Simulation summary

[r2SCAN] intermetallic Y2Co3Ru (space group R-3m, rhombohedral): states at the Fermi level = 0.51 per eV per atom
[r2SCAN] Sc3ZrO (scandium zirconium oxide) (space group P4/mmm, tetragonal): states at the Fermi level = 1.02 per eV per atom